rutile SnO2, +3% (001) biaxial strain, out-of-plane dimension fixed | HSE06@PBE | computed band gap: 2.41 eV [experiment: unstrained SnO2 (rutile, P42/mnm): band gap 3.5 eV]
VH2 (vanadium hydride) (Fm-3m), using the TiH2 cell parameters | LDA | lowest zone-center optical phonon frequency (negative if imaginary): 996.0 1/cm
BAlAsSb (Pmm2) | LDA (remark: doubtful) | density of states N(E) averaged over approximately EF ± 0.2 eV: 0.048 states/eV per atom
intermetallic Ag5CuSn2 (Pmm2) | PBEsol | cell parameter a: 4.712 Å | unit-cell parameter b: 5.822 Å | unit cell dimension c: 5.100 Å | volumetric mass density: 9.974 g/cc | mean nearest-neighbour distance: 2.865 Å | smallest first-neighbour distance of copper: 2.863 Å
TaWMo2Ge4Si4 (Imm2), at 5 GPa | MACE-MPA-0 (machine-learned potential) | atomic volume: 14.3 Å³/atom
HfMn4Al8 (I4/mmm) | MACE-MPA-0 (machine-learned potential) | atomic volume: 14.4 Å³/atom
Hg4S3Te (P3m1) | Stillinger-Weber (force field) (remark: without LO-TO splitting) | highest phonon wavenumber at q = 0 (without LO–TO splitting): 341 1/cm
Ti4NbN5 (titanium niobium nitride) (R-3m) | PET-OMAD-S (machine-learned potential) | K0: 280 GPa